{"formula": "bilayer of H-MoSTe (Te-Mo-S from the bottom) on WSe2 in AbA AbA stacking", "case": "sites lettered from the bottom, anions in capitals, strained to a common lattice", "xc": "optB86b-vdW", "remark": "not checked against measurements; sensitive to the choice of valence shells", "total energy referenced to the AbA BcB-stacked structure [meV per unit cell]": 65.50, "interlayer separation measured between the facing planes of atoms [Å]": 3.973}
{"formula": "0°-aligned MoSe2/MoSe2 bilayer with both layers on AbA sites", "case": "sites lettered from the bottom, anions in capitals", "xc": "optB86b-vdW", "remark": "not checked against measurements; sensitive to the choice of valence shells", "total energy referenced to the AbA BcB-stacked structure [meV per unit cell]": 74.48, "interlayer separation measured between the facing planes of atoms [Å]": 3.794}